Ge(110) covered by 1 ML H (one per top Ge atom), etch step Br2(g) → Br (held as an anion, near the surface but with no covalent bond to it) + Br (on the site's own Ge and its neighbour Ge), with the surface's Ge-Ge parted (the first reaction of Br2 near the Ge-Ge back bond of (*Ge)(*GeH)2GeBr), surface area of 1.36 nm² per cell by RPBE//r2SCAN+rVV10 (remark: not checked against measurements) → adsorption energy of the reactant in the initial state, negative when bound -0.03 eV, energy of reaction, separated reactants to product 1.02 eV
(101) face of alpha-cristobalite SiO2 carrying 4.9 hydroxyls per square nanometre as single silanols, O atom (in C9H17N2O3Ti; bonded to O and C; accepting an H bond from O) of the adsorbed product of the step O-Ti(C5H5)(NMe2)2* + O3 → O-Ti(NMe2)2(C5H5O3)* (earlier: TiCp(NMe2)3 binds at O-H and loses NMe2 as HNMe2), adsorbed at an areal density of 0.61/nm² by r2SCAN+rVV10 (remark: the product may have lower forms) → O–O bond length 1.44 Å, d_O-C 1.45 Å, length of the hydrogen bond accepted from oxygen, measured between H and the acceptor 1.82 Å, height z (z = 0 at the top heavy atom of the adsorbate-free surface) 2.0 Å